First-principles data

Compound; Symmetry; Case; Theory; E_surf [J m-2]
(100) ordered chalcopyrite ZnSnP₂ surface; -; -; r2SCAN+rVV10; 0.97
Zn2SiSe4; I-4; (001) surface; r2SCAN+rVV10; 0.63
α-Ta2C; P-3m1; (01-11) surface; r2SCAN meta-GGA; 2.68
Y2RuAl; Fm-3m; (311) surface; r2SCAN meta-GGA; 1.24